First-principles data

Crystal & System & Method & Remark & ΔE$_{seg}$, most stable site, referenced to the like site in bulk Al$_{3}$Sc (negative for binding) [eV] \\
\hline
Co substituting for Sc at the Σ5 (310)[001] symmetric tilt grain boundary in L12 Al3Sc & 0.95 solute atoms per nm² & r2SCAN & not checked against measurements & -1.58 \\